DFT results

formula	method	bulk modulus B [GPa]
full-Heusler ScCo₂Sn	r2SCAN	127